First-principles data

formula; space group; functional; electron effective mass m* [mₑ]
Cd3Zn2S3Te2; I-4m2, tetragonal; DFT-LDA; 0.06